At the r2SCAN+rVV10 level, CsMgScSe3 (space group Cmcm) (anion: Se) shows a hydrolysis reaction energy ΔE for H₂Se generation of -0.64 eV per H₂O.